gaseous Al(NCO)3, name: tris(isocyanato)aluminium
functional: r²SCAN-D4//ωB97X-D3(BJ)
remark: not checked against measurements
vertical ionization energy: 10.11 eV
adiabatic ionization energy: 10.30 eV
vertical electron affinity: 0.32 eV
adiabatic electron affinity: 1.59 eV
anion vertical detachment energy: 2.89 eV